Computed values

| Crystal | Symmetry | Theory | G_H [GPa] | Hill-averaged Young's modulus [GPa] | Poisson's ratio (Hill) | Theoretical Vickers hardness (H_v, empirical model) [GPa] | Polycrystalline longitudinal sound velocity [km s⁻¹] | Aggregate shear-wave velocity V_S [km s⁻¹] |
|---|---|---|---|---|---|---|---|---|
| In3Ga2AlSb6 | C222 | PBEsol | 24.06 | 61.54 | 0.279 | 3.634 | 3.799 | 2.104 |